Calculated properties

GaB2N3 (space group C2/m) by r²SCAN+rVV10 => mean distance from the Ga site to its 3 nearest neighbours 1.790 Å
monoclinic GaB3N4 (space group No. 12) by r²SCAN+D3(BJ) => mean distance from the Ga site to its 3 nearest neighbours 1.781 Å
monoclinic Ga2Sb2Se3Te3 (space group No. 8) by PBE+D3(BJ) => mean distance from the Ga site to its 3 nearest neighbours 2.571 Å
GaB5N4P2 (space group Cm) by PBE+D3(BJ) => mean distance from the Ga site to its 3 nearest neighbours 1.839 Å